Calculated properties

Ge7Si3 (Cm) by LDA -> calculated widest gap in the density of states around EF 0.409 eV, calculated energy gap between occupied and unoccupied states 0.409 eV
AlGa2InO6 (Cm) by rSCAN -> calculated widest gap in the density of states around EF 2.613 eV, calculated energy gap between occupied and unoccupied states 2.613 eV